Q: What does DFT (PBE) give for OsBe2 (P-62m)?
A: The average volume per atom is 11.0 Å^3/atom.